Cr2AsPS8 (Cm) | optB88-vdW (remark: doubtful: it includes the strain energy of another functional's geometry) | ΔH_mix relative to CrPS4 (C2/m) and CrAsS4 (C2/m): 3.896 meV per atom